DFT results

triclinic C₁₂H₁₄N₄O₆Hg (P1̄, triclinic) by DD-r2SCANH → theoretical bandgap 5.45 eV